DFT results

Q: What does MACE-MPA-0 (machine-learned potential) give for Y₃Ir₂Zn [P4/mmm, #123] (remark: doubtful: the cell is unstable against strain in DFT)?
A: The K0 is 102 GPa.

Q: What does PBEsol give for VCu₂Pd [I4/mmm, #139]?
A: The K0 is 191 GPa.

Q: What does PBEsol give for CaCuSi₃ [I4mm, #107]?
A: The K0 is 92 GPa.

Q: What does LDA give for CuTlSe2 [P-4m2]?
A: The K0 is 64 GPa.

Task: estimate the rVV10 result for Pt₄SSe₇ [P3m1, #156].
Answer: K0 54 GPa

Task: estimate the rVV10 result for MgThBr6 [P-31m].
Answer: K0 14 GPa

Task: estimate the HSE06 result for Ta₃V₂W [Cmmm, #65].
Answer: K0 221 GPa

Task: estimate the BEEF-vdW result for TaRh [P4/mmm, #123].
Answer: K0 233 GPa

Task: estimate the PET-MAD-S 1.6 (machine-learned potential) result for MoSiC2 [R3m].
Answer: K0 214 GPa

Task: estimate the MACE-MPA-0 (machine-learned potential) result for MgZn₄SeTe₄ [Imm2, #44].
Answer: K0 45 GPa

Task: estimate the PET-MAD-S 1.6 (machine-learned potential) result for Zr₆CuIn [Pm3̄, #200].
Answer: K0 99 GPa

Task: estimate the EAM (force field) result for PtCu₂Al₂ [Cm, #8].
Answer: K0 122 GPa